{"compound": "Mn3Fe3Pb2", "space_group": "P-6m2", "method": "r²SCAN", "remark": "doubtful: it includes the strain energy of another functional's geometry", "formation energy from the elements [eV per atom]": 0.39}
{"compound": "AlB3N4", "space_group": "Pmm2", "method": "PBE+D3(BJ)", "cell volume per atom [Å³ per atom]": 9.9}